Computed values

tetragonal Mg-Ta-Rh compound MgTa4Rh5 in P4/mmm
functional: DFT (r2SCAN)
a-axis lattice constant: 2.908 Å
lattice parameter c: 18.34 Å
ρ_calc: 13.53 g/cc
avg. NN distance rNN: 2.742 Å
smallest interatomic separation: 2.693 Å